Computed values

formula, symmetry, system, theory, result, measured
MgIn2SnN4, Pmn2_1, -, r²SCAN, high-frequency dielectric constant ε∞ (r2SCAN) 6.61, -
CaInGe2Te4, R-3m, H at an interstitial site (H_i), r²SCAN, binding energy of an extra hydrogen atom to the host lattice -0.55 eV; ΔV on adding one H atom 23.3 Å3; change in total magnetic moment of the cell on adding one H atom 0.00 μ_B, -
Cs6Ta3Ni3Zn4As10, P-4m2, -, r²SCAN, formation energy -0.53 eV/atom, -
Ca16Sn15WO48, R3, -, B3LYP, calculated electronic band gap 1.35 eV, -
K2Sc4S5, P-3m1, -, r2SCAN+rVV10, formation energy -1.89 eV/atom, -
WIr2, Cmcm, -, "r2SCAN, from the Fermi surface", mean plasma frequency 5.58 eV, -
MgF2, I4_1/amd, -, r2SCAN+rVV10, incompressibility 81 GPa, "MgF2 (rutile, P42/mnm): bulk modulus 99.63 GPa (single crystal, 298 K, isothermal, Hill average from single-crystal constants, ultrasonic pulse)"
GaO, Imm2, -, r²SCAN, G-modulus 44 GPa; modulus of elasticity 110 GPa, -